Computed values

When Cs2Al2Se3S [Pm, #6] is calculated with GGA-PBEsol, the mean bond length between the Cs site and its 12 nearest neighbours is 3.918 Å.